Relaxed structures from a DFT study of an O vacancy near the interface of amorphous Al2O3 on β-Ga2O3(-201)

They can include metastable forms and reference structures, such as a clean host or a free molecule. Learned potentials proposed many of the starting structures, and made any amorphous part.

A periodic cell (Al48Ga60O161, charge +1, net moment 1 μB), relaxed in r2SCAN:
269
Lattice="10.5862 0 0 0.3246 10.5813 0 0 0 25.3893" pbc="T T T"
Al 0.445 9.935 0.029
Ga 5.96 8.679 0.128
Ga 3.668 6.653 0.223
Ga 9.868 2.249 0.349
Ga 7.814 0.143 0.415
Ga 1.678 4.229 0.453
O 3.368 4.852 0.821
O 5.438 6.939 0.783
O 7.597 9.073 1.033
O 0.974 2.664 1.088
O 0.389 5.513 1.072
O 4.756 9.95 1.102
O 9.579 0.464 1.175
O 3.873 1.908 1.242
O 6.197 4.019 1.165
O 8.38 6.133 1.163
O 6.645 1.433 1.263
O 2.6 7.691 1.282
O 10.479 8.489 1.306
O 1.839 10.426 1.313
O 8.801 3.384 1.402
Ga 6.449 5.88 2.02
Ga 4.334 3.757 2.087
Ga 2.072 1.595 2.233
Ga 1.032 7.183 2.245
Ga 8.684 8.02 2.183
Ga 3.207 9.272 2.166
Ga 5.064 0.787 2.419
Ga 7.265 2.894 2.484
Ga 9.377 4.942 2.475
Ga 10.836 10.107 2.629
O 4.934 5.304 3.129
O 2.758 3.205 3.163
O 7.116 7.354 3.155
O 3.313 0.378 3.299
O 5.502 2.518 3.336
O 9.892 6.71 3.259
O 7.665 4.631 3.36
O 2.068 6.027 3.43
O 4.282 8.184 3.418
O 1.485 8.826 3.406
O 0.624 1.07 3.49
O 9.255 9.44 3.456
O 6.451 10.25 3.511
O 8.323 1.761 3.6
O 10.517 3.925 3.57
Ga 3.781 6.49 3.955
Ga 5.983 8.528 4.013
Ga 10.007 2.26 4.148
Ga 1.656 4.353 4.069
Ga 7.791 0.095 4.153
Ga 9.76 6.874 5.129
Ga 3.199 0.513 5.154
Ga 5.384 2.639 5.193
Ga 7.566 4.76 5.207
Ga 1.387 8.946 5.245
O 4.898 0.952 5.724
O 9.269 5.202 5.735
O 0.853 7.273 5.747
O 7.078 3.076 5.758
O 3.07 9.426 5.757
O 4.231 3.833 5.94
O 1.498 4.48 5.937
O 6.416 5.954 5.946
O 3.672 6.598 5.867
O 5.867 8.702 5.9
O 7.692 0.251 5.997
O 2.069 1.708 5.965
O 9.876 2.384 5.999
O 8.615 8.046 5.951
O 10.801 10.158 5.984
Ga 4.861 5.373 6.936
Ga 4.107 8.342 6.938
Ga 0.511 1.128 6.979
Ga 8.113 2.019 7.011
Ga 2.689 3.243 6.967
Ga 10.297 4.135 6.985
Ga 1.908 6.224 6.952
Ga 7.06 7.48 6.953
Ga 9.239 9.58 6.979
Ga 6.261 10.474 6.971
O 9.326 0.769 8.003
O 6.559 1.431 8.014
O 0.928 2.892 7.995
O 8.742 3.56 8.023
O 3.119 5.011 7.981
O 0.36 5.648 8.01
O 5.289 7.116 7.977
O 2.538 7.768 7.96
O 7.467 9.22 7.99
O 4.726 9.88 7.986
O 1.546 0.065 8.225
O 3.728 2.188 8.215
O 5.897 4.317 8.219
O 8.086 6.421 8.224
O 10.271 8.522 8.227
Ga 3.25 0.499 8.754
Ga 5.415 2.637 8.783
Ga 7.586 4.753 8.799
Ga 9.785 6.841 8.78
Ga 1.39 8.955 8.755
Ga 9.208 0.903 9.85
Ga 0.805 3.028 9.847
Ga 3.006 5.132 9.84
Ga 5.197 7.24 9.836
Ga 7.359 9.355 9.844
O 0.312 1.35 10.427
O 2.5 3.461 10.416
O 4.686 5.582 10.447
O 6.878 7.682 10.445
O 9.044 9.806 10.427
O 3.133 0.63 10.624
O 8.057 2.097 10.645
O 10.228 4.218 10.635
O 1.849 6.319 10.638
O 4.032 8.43 10.614
O 1.272 9.081 10.623
O 6.2 10.56 10.613
O 5.31 2.764 10.653
O 7.487 4.885 10.676
O 9.681 6.977 10.658
Ga 1.371 0.267 11.618
Ga 6.493 1.515 11.634
Ga 0.284 5.739 11.648
Ga 2.485 7.854 11.619
Ga 10.102 8.724 11.634
Ga 4.656 9.976 11.617
Ga 3.545 2.398 11.653
Ga 8.678 3.645 11.655
Ga 5.718 4.52 11.7
Ga 7.911 6.619 11.711
O 10.727 10.255 12.643
O 4.747 1.164 12.709
O 2 1.796 12.653
O 6.947 3.289 12.736
O 4.153 3.937 12.672
O 6.342 6.057 12.722
O 0.735 7.499 12.728
O 8.571 8.159 12.692
O 2.887 9.603 12.666
O 9.128 5.41 12.785
O 5.685 8.909 12.846
O 7.52 0.438 12.851
O 9.716 2.583 12.86
O 1.308 4.679 12.861
O 3.461 6.841 12.955
Ga 9.23 0.888 13.317
Ga 0.834 2.997 13.392
Ga 2.991 5.129 13.444
Ga 7.377 9.332 13.398
Ga 5.164 7.261 13.457
Al 2.793 9.763 14.427
Al 4.684 1.218 14.504
Al 6.893 3.375 14.521
Al 0.706 7.54 14.498
Al 9.13 5.513 14.601
O 4.453 10.166 14.947
O 6.315 1.753 15.003
O 8.537 3.883 15.116
O 0.196 5.971 15.116
O 1.3 0.276 15.16
O 9.097 0.949 15.169
O 0.75 2.939 15.234
O 5.671 4.522 15.199
O 2.187 8.251 15.162
O 3.545 2.32 15.347
O 2.888 5.063 15.263
O 8.017 6.706 15.349
O 5.331 7.368 15.315
O 7.287 9.453 15.257
Al 6.423 6.052 15.909
Al 1.894 1.752 16.012
Al 7.322 0.641 16.085
Al 4.071 3.908 16.094
Al 9.657 2.774 16.235
Al 5.518 9.051 16.161
Al 10.539 10.47 16.213
Al 1.369 5.148 16.457
Al 8.305 8.29 16.56
Al 2.332 8.319 16.984
O 5.67 0.117 17.062
O 7.986 2.172 17.12
O 8.803 10.092 17.144
O 0.112 1.418 17.152
O 10.47 4.198 17.199
O 1.487 6.79 17.338
O 3.936 9.067 17.259
O 2.641 4.157 17.422
O 6.93 5.244 17.389
O 6.677 8.086 17.381
O 1.02 9.487 17.408
O 2.617 1.049 17.547
O 5.086 3.523 17.657
O 9.285 7.204 17.699
Al 4.11 0.155 17.926
Al 6.956 3.396 18.097
Al 1.094 0.452 18.302
Al 8.198 5.929 18.382
Al 3.801 4.115 18.726
Al 0.318 7.413 18.709
Al 7.775 0.601 18.822
Al 10.208 4.1 18.935
O 8.452 4.235 18.98
O 6.589 1.933 19.183
Al 6.59 8.278 19.159
O 10.675 5.75 19.562
O 2.081 7.909 19.6
O 4.359 0.447 19.673
O 4.152 5.567 19.655
O 7.47 6.81 19.726
O 4.889 8.351 19.722
O 7.545 9.655 19.661
O 9.148 0.704 19.858
O 0.467 2.87 19.856
O 10.283 8.592 19.912
O 1.167 0.163 19.959
O 3.471 2.94 20
Al 3.582 7.178 20.122
Al 5.186 2.077 20.303
Al 1.931 3.073 20.836
Al 4.385 9.725 20.812
Al 10.521 1.278 20.909
Al 1.208 9.1 20.864
Al 9.04 9.616 20.859
O 5.794 3.725 20.977
Al 5.007 5.3 21.348
Al 0.305 5.822 21.318
Al 7.969 6.499 21.409
O 1.647 4.663 21.675
O 9.221 5.239 21.836
O 4.063 6.861 21.802
O 2.892 9.421 21.776
O 8.624 8.043 21.921
O 10.579 10.243 21.908
O 5.369 1.478 21.989
O 1.561 1.819 21.959
O 0.888 7.334 21.994
O 6.385 6.245 22.074
O 5.535 9.318 22.079
O 9.483 2.213 22.228
O 8.126 10.57 22.292
Al 6.146 0.072 22.751
Al 5.591 3.139 22.78
O 4.269 4.408 22.772
Al 5.464 7.646 22.834
Al 8.876 3.733 22.903
Al 9.239 0.651 23.216
Al 2.63 4.759 23.184
O 7.179 3.706 23.496
Al 3.087 9.409 23.572
Al 1.725 1.716 23.687
Al 0.965 7.371 23.735
Al 8.611 8.284 23.679
O 6.902 7.959 23.992
O 3.045 0.53 24.106
O 2.044 3.404 24.156
O 2.178 6.137 24.215
O 9.851 7.034 24.232
O 4.254 8.16 24.19
O 1.506 8.953 24.261
O 0.221 1.023 24.355
O 5.262 2.419 24.419
O 9.746 4.146 24.405
O 9.393 9.727 24.392
O 6.194 10.497 24.504
O 8.248 1.668 24.671
Al 4.481 0.969 25.152
Al 6.813 2.881 25.157
Al 9.573 5.652 25.298

A periodic cell (Al48Ga60O161, charge +2), relaxed in r2SCAN:
269
Lattice="10.5862 0 0 0.3246 10.5813 0 0 0 25.3893" pbc="T T T"
Al 0.42 9.958 0.028
Ga 5.941 8.695 0.138
Ga 3.647 6.667 0.223
Ga 7.786 0.16 0.41
Ga 9.848 2.256 0.356
Ga 1.652 4.238 0.482
O 3.342 4.868 0.827
O 5.417 6.953 0.78
O 7.579 9.089 1.037
O 0.947 2.673 1.106
O 0.365 5.53 1.078
O 4.742 9.965 1.105
O 9.556 0.475 1.175
O 6.177 4.039 1.183
O 8.361 6.15 1.163
O 6.631 1.449 1.274
O 3.854 1.921 1.256
O 2.584 7.706 1.283
O 10.46 8.501 1.3
O 1.82 10.441 1.316
O 8.772 3.396 1.392
Ga 6.428 5.893 2.017
Ga 4.316 3.771 2.09
Ga 2.056 1.603 2.24
Ga 1.015 7.194 2.239
Ga 8.667 8.03 2.18
Ga 3.19 9.283 2.163
Ga 5.052 0.796 2.423
Ga 7.249 2.904 2.495
Ga 9.36 4.952 2.468
Ga 10.822 10.115 2.627
O 4.918 5.314 3.134
O 2.741 3.216 3.168
O 7.1 7.36 3.153
O 3.301 0.382 3.302
O 5.49 2.522 3.345
O 9.878 6.717 3.257
O 7.659 4.634 3.367
O 2.048 6.04 3.433
O 4.264 8.195 3.424
O 1.472 8.832 3.402
O 0.611 1.073 3.498
O 9.244 9.444 3.456
O 6.434 10.259 3.521
O 8.309 1.771 3.609
O 10.497 3.936 3.571
Ga 3.763 6.5 3.95
Ga 5.969 8.533 4.008
Ga 7.781 0.1 4.145
Ga 9.996 2.267 4.145
Ga 1.637 4.364 4.065
Ga 9.759 6.865 5.123
Ga 3.2 0.501 5.152
Ga 5.388 2.624 5.195
Ga 7.57 4.749 5.209
Ga 1.387 8.938 5.236
O 4.893 0.944 5.741
O 9.267 5.198 5.749
O 7.076 3.071 5.778
O 0.848 7.27 5.754
O 3.064 9.421 5.769
O 4.237 3.818 5.945
O 1.494 4.474 5.939
O 3.667 6.593 5.87
O 8.612 8.034 5.946
O 5.862 8.69 5.903
O 7.693 0.241 5.995
O 2.072 1.696 5.968
O 9.877 2.378 6.002
O 6.419 5.941 5.952
O 10.804 10.146 5.986
Ga 4.862 5.362 6.921
Ga 7.062 7.468 6.943
Ga 4.105 8.327 6.937
Ga 0.511 1.119 6.965
Ga 8.121 2.003 7.008
Ga 2.69 3.232 6.951
Ga 10.3 4.128 6.986
Ga 1.904 6.218 6.951
Ga 9.238 9.568 6.959
Ga 6.265 10.453 6.965
O 9.333 0.753 8.003
O 6.572 1.405 8.016
O 0.936 2.882 7.998
O 8.751 3.543 8.034
O 3.125 4.994 7.968
O 0.361 5.639 8.019
O 5.287 7.094 7.982
O 2.535 7.76 7.968
O 7.471 9.199 7.987
O 4.733 9.857 7.995
O 1.54 0.067 8.229
O 3.724 2.184 8.226
O 5.891 4.318 8.239
O 8.082 6.415 8.232
O 10.257 8.518 8.227
Ga 3.252 0.484 8.727
Ga 5.428 2.618 8.75
Ga 1.375 8.955 8.728
Ga 7.593 4.741 8.783
Ga 9.784 6.835 8.775
Ga 9.226 0.864 9.845
Ga 0.827 2.993 9.841
Ga 3.03 5.083 9.81
Ga 5.216 7.189 9.833
Ga 7.384 9.311 9.835
O 0.323 1.326 10.446
O 2.519 3.431 10.444
O 9.055 9.778 10.45
O 4.679 5.55 10.495
O 6.886 7.648 10.457
O 3.15 0.583 10.611
O 5.353 2.713 10.628
O 10.262 4.19 10.647
O 1.871 6.274 10.59
O 4.039 8.358 10.638
O 1.255 9.074 10.611
O 6.224 10.498 10.631
O 8.091 2.065 10.656
O 7.513 4.865 10.676
O 9.686 6.967 10.665
Ga 2.451 7.833 11.53
Ga 1.367 0.234 11.627
Ga 6.527 1.463 11.614
Ga 3.59 2.299 11.592
Ga 0.302 5.727 11.602
Ga 4.659 9.927 11.607
Ga 8.708 3.62 11.651
Ga 5.792 4.464 11.653
Ga 7.915 6.602 11.732
Ga 10.099 8.699 11.683
O 2.037 1.768 12.649
O 4.786 1.11 12.698
O 7.005 3.273 12.74
O 4.278 3.788 12.656
O 6.3 6.031 12.716
O 0.813 7.414 12.692
O 8.557 8.143 12.715
O 2.88 9.563 12.656
O 10.726 10.229 12.686
O 9.157 5.399 12.797
O 5.635 8.846 12.842
O 7.54 0.423 12.869
O 9.756 2.584 12.862
O 1.369 4.689 12.877
O 3.299 6.776 13.101
Ga 9.241 0.9 13.331
Ga 0.874 2.979 13.369
Ga 3.128 4.908 13.371
Ga 7.328 9.319 13.371
Ga 5.111 7.212 13.471
Al 1.58 6.888 14.221
Al 2.782 9.757 14.415
Al 4.72 1.225 14.493
Al 6.933 3.37 14.522
Al 9.228 5.534 14.605
O 6.347 1.76 15.037
O 4.418 10.206 14.96
O 1.297 0.29 15.137
O 0.322 5.94 15.094
O 9.168 1.114 15.188
O 0.829 2.96 15.22
O 8.57 3.892 15.172
O 5.688 4.53 15.177
O 2.884 5.174 15.188
O 2.234 8.232 15.165
O 7.129 9.492 15.194
O 3.577 2.376 15.301
O 8.068 6.705 15.343
O 5.326 7.34 15.313
Al 6.446 6.052 15.901
Al 1.965 1.759 15.993
Al 7.325 0.551 16.093
Al 4.087 3.952 16.081
Al 5.519 9.054 16.139
Al 9.767 2.762 16.165
Al 10.63 10.535 16.189
Al 1.331 5.149 16.507
Al 8.345 8.142 16.555
O 9.069 9.767 16.66
Al 2.343 8.313 16.986
O 5.7 0.077 17.108
O 0.157 1.449 17.161
O 10.477 4.178 17.209
O 7.895 1.911 17.32
O 3.957 9.054 17.258
O 2.662 4.192 17.36
O 6.932 5.232 17.379
O 1.504 6.784 17.368
O 6.711 8.056 17.353
O 1.093 9.529 17.371
O 2.669 1.063 17.525
O 5.063 3.565 17.637
O 9.308 7.107 17.711
Al 4.135 0.135 17.952
Al 6.892 3.409 18.11
Al 1.147 0.467 18.297
Al 8.172 5.911 18.418
Al 3.78 4.162 18.716
Al 0.322 7.399 18.734
Al 10.184 4.098 18.947
Al 7.661 0.86 18.979
O 8.424 4.206 18.972
Al 6.599 8.335 19.128
O 6.456 2.087 19.306
O 4.131 5.607 19.648
O 10.667 5.74 19.579
O 2.066 7.938 19.6
O 7.552 9.752 19.56
O 4.318 0.49 19.699
O 7.457 6.854 19.723
O 4.896 8.407 19.708
O 9.118 0.777 19.877
O 0.449 2.89 19.87
O 10.264 8.621 19.885
O 1.143 0.19 19.955
O 3.409 2.997 19.99
Al 3.583 7.225 20.103
Al 5.055 2.151 20.389
Al 9.028 9.666 20.832
Al 4.365 9.758 20.83
Al 10.514 1.31 20.921
Al 1.889 3.12 20.865
Al 1.187 9.124 20.866
O 5.704 3.78 21.05
Al 0.273 5.845 21.34
Al 4.957 5.359 21.392
Al 7.938 6.547 21.418
O 1.613 4.695 21.71
O 9.181 5.277 21.836
O 4.044 6.927 21.787
O 2.868 9.455 21.781
O 8.59 8.1 21.905
O 10.552 10.273 21.895
O 5.292 1.526 22.044
O 1.549 1.844 21.968
O 0.854 7.371 21.989
O 6.357 6.292 22.08
O 5.527 9.361 22.081
O 9.469 2.252 22.233
O 7.766 0.052 22.258
Al 6.121 0.124 22.763
Al 5.547 3.204 22.837
O 4.237 4.494 22.846
Al 5.446 7.694 22.842
Al 8.848 3.766 22.915
Al 9.206 0.688 23.213
Al 2.585 4.786 23.227
O 7.157 3.744 23.52
Al 3.065 9.438 23.58
Al 1.704 1.736 23.701
Al 0.938 7.408 23.734
Al 8.588 8.314 23.674
O 6.883 7.993 23.994
O 3.027 0.556 24.117
O 2.011 3.42 24.179
O 2.143 6.177 24.228
O 9.824 7.064 24.224
O 4.235 8.191 24.19
O 1.48 8.986 24.258
O 0.197 1.044 24.356
O 9.731 4.181 24.402
O 9.362 9.759 24.378
O 5.242 2.459 24.458
O 6.185 10.531 24.514
O 8.228 1.69 24.669
Al 4.465 0.995 25.163
Al 6.807 2.908 25.179
Al 9.554 5.683 25.295

A periodic cell (Al48Ga60O161, charge +2), relaxed in HSE06:
269
Lattice="10.5862 0 0 0.3246 10.5813 0 0 0 25.3893" pbc="T T T"
Al 0.421 9.968 0.028
Ga 5.941 8.71 0.132
Ga 3.641 6.677 0.226
Ga 7.791 0.172 0.415
Ga 9.845 2.262 0.365
Ga 1.646 4.248 0.478
O 3.335 4.877 0.822
O 5.414 6.966 0.767
O 7.58 9.101 1.028
O 0.949 2.68 1.098
O 0.363 5.539 1.077
O 4.742 9.978 1.107
O 9.558 0.482 1.172
O 6.179 4.047 1.184
O 8.365 6.16 1.168
O 6.632 1.461 1.273
O 3.856 1.929 1.26
O 2.585 7.715 1.292
O 10.46 8.512 1.307
O 1.818 10.448 1.322
O 8.775 3.405 1.399
Ga 6.422 5.91 2.008
Ga 4.313 3.783 2.085
Ga 2.053 1.615 2.242
Ga 1.013 7.209 2.244
Ga 8.665 8.045 2.179
Ga 3.191 9.296 2.162
Ga 5.049 0.811 2.422
Ga 7.247 2.919 2.494
Ga 9.355 4.965 2.469
Ga 10.822 10.124 2.626
O 4.912 5.332 3.118
O 7.091 7.378 3.138
O 2.736 3.233 3.157
O 3.299 0.396 3.304
O 5.49 2.533 3.347
O 9.877 6.729 3.261
O 7.659 4.644 3.372
O 2.048 6.051 3.437
O 4.264 8.206 3.426
O 1.465 8.845 3.408
O 9.237 9.464 3.446
O 0.602 1.089 3.489
O 6.433 10.272 3.52
O 8.306 1.785 3.612
O 10.496 3.947 3.572
Ga 3.762 6.513 3.948
Ga 5.968 8.548 4.005
Ga 7.778 0.115 4.145
Ga 9.992 2.281 4.145
Ga 1.634 4.377 4.063
Ga 9.768 6.868 5.127
Ga 3.207 0.505 5.155
Ga 5.396 2.629 5.197
Ga 7.577 4.753 5.213
Ga 1.393 8.943 5.241
O 4.899 0.95 5.738
O 9.273 5.203 5.748
O 7.081 3.076 5.777
O 0.855 7.275 5.753
O 3.071 9.425 5.766
O 1.504 4.478 5.938
O 3.677 6.596 5.869
O 5.871 8.692 5.901
O 7.699 0.244 5.996
O 2.083 1.696 5.98
O 9.884 2.383 6.004
O 4.25 3.819 5.96
O 6.431 5.94 5.968
O 8.625 8.035 5.958
O 10.814 10.148 6
Ga 4.869 5.368 6.926
Ga 7.068 7.474 6.945
Ga 4.111 8.333 6.937
Ga 0.517 1.126 6.967
Ga 8.126 2.011 7.012
Ga 2.696 3.238 6.953
Ga 10.305 4.135 6.989
Ga 1.91 6.224 6.952
Ga 9.243 9.574 6.961
Ga 6.271 10.46 6.966
O 9.335 0.764 8.007
O 6.571 1.417 8.009
O 0.939 2.893 8.001
O 8.751 3.556 8.028
O 3.128 5.004 7.973
O 0.361 5.652 8.012
O 5.289 7.104 7.986
O 2.535 7.773 7.959
O 7.473 9.208 7.99
O 4.733 9.87 7.985
O 1.547 0.075 8.234
O 3.731 2.191 8.232
O 5.898 4.323 8.247
O 8.088 6.422 8.24
O 10.262 8.525 8.232
Ga 3.258 0.492 8.728
Ga 1.379 8.965 8.727
Ga 5.432 2.625 8.754
Ga 7.597 4.75 8.787
Ga 9.788 6.845 8.777
Ga 9.237 0.869 9.849
Ga 0.84 2.996 9.844
Ga 3.043 5.084 9.816
Ga 5.226 7.19 9.838
Ga 7.393 9.312 9.838
O 0.334 1.33 10.443
O 2.53 3.432 10.443
O 9.063 9.783 10.446
O 4.693 5.549 10.491
O 6.895 7.65 10.456
O 3.167 0.583 10.614
O 5.367 2.712 10.634
O 1.888 6.272 10.604
O 1.268 9.077 10.611
O 6.24 10.494 10.647
O 8.104 2.063 10.671
O 10.279 4.188 10.663
O 7.525 4.866 10.683
O 9.699 6.969 10.667
O 4.054 8.353 10.654
Ga 2.458 7.839 11.531
Ga 1.376 0.237 11.627
Ga 6.538 1.463 11.622
Ga 3.603 2.302 11.596
Ga 0.313 5.732 11.605
Ga 4.67 9.928 11.612
Ga 8.718 3.622 11.657
Ga 5.803 4.468 11.662
Ga 7.923 6.607 11.739
Ga 10.103 8.707 11.683
O 2.045 1.773 12.639
O 4.28 3.801 12.65
O 4.798 1.117 12.707
O 6.302 6.041 12.712
O 0.821 7.424 12.688
O 8.558 8.155 12.709
O 2.886 9.568 12.658
O 10.73 10.24 12.677
O 7.018 3.283 12.751
O 9.168 5.411 12.805
O 7.554 0.428 12.879
O 9.769 2.589 12.868
O 1.381 4.696 12.885
O 5.642 8.851 12.851
O 3.305 6.781 13.119
Ga 9.252 0.908 13.34
Ga 0.888 2.984 13.358
Ga 3.137 4.914 13.386
Ga 7.333 9.328 13.378
Ga 5.12 7.219 13.479
Al 1.585 6.906 14.213
Al 2.791 9.761 14.415
Al 4.737 1.223 14.502
Al 6.954 3.37 14.533
Al 9.248 5.54 14.61
O 6.362 1.762 15.046
O 4.421 10.21 14.963
O 1.307 0.29 15.14
O 0.345 5.948 15.094
O 9.196 1.137 15.195
O 0.865 2.953 15.208
O 8.596 3.897 15.178
O 5.711 4.527 15.19
O 2.908 5.162 15.2
O 2.236 8.241 15.165
O 7.122 9.504 15.197
O 3.6 2.373 15.317
O 5.348 7.339 15.318
O 8.088 6.707 15.355
Al 6.465 6.053 15.908
Al 1.988 1.749 15.989
Al 7.318 0.545 16.113
Al 9.824 2.777 16.136
Al 4.105 3.951 16.098
Al 5.526 9.054 16.144
Al 10.637 10.55 16.191
Al 1.366 5.167 16.511
Al 8.359 8.139 16.568
O 9.081 9.762 16.63
Al 2.341 8.329 16.984
O 5.693 0.067 17.113
O 0.17 1.462 17.161
O 10.514 4.183 17.2
O 7.865 1.874 17.349
O 3.958 9.052 17.258
O 2.691 4.217 17.375
O 6.938 5.236 17.387
O 1.509 6.8 17.373
O 6.725 8.058 17.359
O 1.097 9.545 17.372
O 2.674 1.06 17.527
O 5.077 3.572 17.654
O 9.315 7.11 17.725
Al 4.134 0.126 17.957
Al 6.9 3.403 18.116
Al 1.151 0.478 18.298
Al 8.175 5.916 18.424
Al 3.798 4.176 18.733
Al 0.331 7.402 18.745
Al 10.199 4.106 18.934
Al 7.654 0.869 18.997
O 8.441 4.207 18.951
Al 6.607 8.34 19.132
O 6.461 2.104 19.334
O 10.67 5.743 19.582
O 2.072 7.945 19.607
O 7.558 9.756 19.563
O 4.317 0.498 19.7
O 4.136 5.619 19.665
O 7.46 6.856 19.729
O 4.902 8.419 19.708
O 9.111 0.779 19.892
O 0.448 2.899 19.872
O 10.273 8.629 19.889
O 1.138 0.203 19.954
O 3.408 3.009 19.998
Al 3.589 7.239 20.112
Al 5.052 2.163 20.401
Al 9.035 9.675 20.836
Al 4.369 9.766 20.831
Al 10.51 1.319 20.926
Al 1.885 3.129 20.867
Al 1.191 9.137 20.862
O 5.693 3.792 21.065
Al 0.268 5.848 21.344
Al 4.956 5.373 21.406
Al 7.938 6.556 21.425
O 1.61 4.701 21.712
O 9.177 5.282 21.837
O 4.052 6.944 21.792
O 2.871 9.464 21.777
O 8.595 8.107 21.903
O 10.555 10.28 21.897
O 1.542 1.856 21.97
O 0.852 7.37 21.992
O 5.297 1.536 22.05
O 6.358 6.306 22.086
O 5.527 9.377 22.081
O 9.466 2.258 22.242
O 7.769 0.05 22.272
Al 6.122 0.134 22.769
Al 5.542 3.214 22.843
Al 5.448 7.713 22.841
Al 8.843 3.771 22.925
O 4.232 4.509 22.855
Al 9.209 0.695 23.217
Al 2.579 4.798 23.227
O 7.152 3.743 23.526
Al 3.066 9.45 23.577
Al 1.697 1.748 23.701
Al 0.936 7.418 23.734
Al 8.589 8.334 23.668
O 6.885 8.016 23.987
O 3.021 0.569 24.116
O 2.001 3.434 24.175
O 2.143 6.19 24.227
O 9.822 7.08 24.226
O 4.237 8.208 24.187
O 1.483 8.995 24.258
O 0.196 1.053 24.359
O 9.719 4.201 24.404
O 9.368 9.77 24.381
O 5.237 2.467 24.462
O 6.176 10.543 24.515
O 8.23 1.699 24.676
Al 4.46 1.004 25.163
Al 6.803 2.908 25.183
Al 9.554 5.699 25.297
